Crystal & Symmetry & Method & Result \\
\hline
RhMo$_4$V$_5$ & P4/mmm & DFT (r2SCAN) & ε″ (interband, 3 eV) 24; ε″ (interband, 5 eV) 15 \\
RhAg3Zn4 & P4/mmm & DFT (r2SCAN) & ε″ (interband, 0.5 eV) 89; ε″ (interband, 0.75 eV) 51; ε″ (interband, 1 eV) 33; ε″ (interband, 1.25 eV) 21; ε″ (interband, 1.5 eV) 16; ε″ (interband, 2 eV) 8.8 \\
CuNi$_2$Fe$_2$ & C2/m & DFT (r2SCAN) & ε″ (interband, 3 eV) 14; ε″ (interband, 5 eV) 5.9 \\
PbTlCa$_4$N$_2$ & Amm2 & DFT (r2SCAN) & ε″ (interband, 3 eV) 11; ε″ (interband, 5 eV) 4.4 \\
La$_2$NSe & R3m & DFT (r2SCAN) & ε″ (interband, 0.5 eV) 0.00; ε″ (interband, 0.75 eV) 0.57; ε″ (interband, 1 eV) 3.0; ε″ (interband, 1.25 eV) 6.5; ε″ (interband, 1.5 eV) 9.1; ε″ (interband, 2 eV) 3.8 \\
MoScGe & P4/nmm & DFT (r2SCAN) & ε″ (interband, 3 eV) 18; ε″ (interband, 5 eV) 7.4 \\
ZrMnNiSi2 & I-4m2 & DFT (r2SCAN) & ε″ (interband, 3 eV) 14; ε″ (interband, 5 eV) 9.9 \\
BaPtP & P21/c & r2SCAN+rVV10 & ε″ (interband, 0.5 eV) 1.3; ε″ (interband, 0.75 eV) 4.5; ε″ (interband, 1 eV) 11; ε″ (interband, 1.25 eV) 23; ε″ (interband, 1.5 eV) 21; ε″ (interband, 2 eV) 14 \\